PBEsol gives PbBi (No. 11) a lattice constant a of 3.390 angstrom, a lattice constant b of 4.525 angstrom, a c-axis lattice parameter of 8.256 angstrom, a theoretical density of 11.07 g/cm^3, an avg. NN distance rNN of 3.289 angstrom and a conventional unit cell angle β of 99.81 deg.
PBE predicts that CsPbCl2F (Cmmm) (remark: doubtful: the cell and its end members may not have kept one structure) has an E_mix (ref. CsPbF3 and CsPbCl3, both Amm2) of 8.572 meV atom⁻¹.
r2SCAN gives the (11-20) surface of Sn2Si3C2Ge3 (R3m) (5.6 Å film) a density of states within about 0.2 eV of the Fermi energy of 0.285 states/eV per atom.
r²SCAN+D4 predicts that a nanosheet of BN has an electron affinity of 0.79 eV.
PBE gives a neutral Bi self-interstitial in Sc2BiFeO6 (No. 146) (40-atom supercell) a total spin moment ms of the cell of 17 Bohr magnetons and a largest atomic spin magnetic moment of 3.807 Bohr magnetons.
SevenNet-l3i5 (machine-learned potential) predicts that a neutral Zn monovacancy in wurtzite ZnS (zinc-rich, 36 atoms/cell) has a formation energy of 3.57 eV.
PBEsol+D3 gives ordered GaP0.5As0.5(100) (No. 115) (film thickness 9.8 Å) an electron affinity of 4.20 eV.
r2SCAN gives the (10-10) surface of Lu4IrCuZn2 (R-3m) (6.9 Å film) a WF of 3.39 eV.
r²SCAN+rVV10 predicts that the (010) surface of BaAg2SnS4 (I222) (3.6 Å film) has an electron affinity of 3.67 eV.
r2SCAN predicts that a neutral Si self-interstitial in hexagonal diamond Si (No. 194) (vs. pure elements, 36 atoms/cell) has a formation energy of 3.94 eV.
PBE predicts that Ti2Mo2CN(100) (No. 119) (film thickness 6.4 Å) has a density of states within about 0.2 eV of the Fermi energy of 0.826 states/eV per atom.
PBEsol predicts that AuSn2Sb2(001) (No. 15) (film thickness 13.0 Å) has a surface energy per unit area of 0.46 J/m2.